transition-state theory on r2SCAN+rVV10 predicts that the reaction O-H* + HfCp(NMe2)3 → O-Hf(C5H5)(NMe2)2* + HNMe2 (HfCp(NMe2)3 = (cyclopentadienyl)tris(dimethylamido)hafnium) at a full inhibitor layer of benzotriazole (bound by benzotriazole + OH* → C6H4N3* + H2O; 2.1 per nm²) on amorphous SiO2 with 4.1 OH/nm² (10 Pa gas pressure, 1.45 nm² cell) (remark: not checked against measurements; from a constrained structure, not a true saddle; one patch of a glass that a learned potential made; the slab has a lower form; the top may be a constrained point on the way into the layer; with estimated vibrations) has a base-10 logarithm of the per-site net rate in s⁻¹ at 150 °C, assuming no competing reactions of 2.9, a base-10 logarithm of the per-site net rate in s⁻¹ at 250 °C, assuming no competing reactions of 1.7 and a base-10 logarithm of the per-site net rate in s⁻¹ at 350 °C, assuming no competing reactions of 1.0.